formula; space group; method; calculated band gap [eV]
orthorhombic InGa₂N₃; No. 31; r²SCAN; 0.90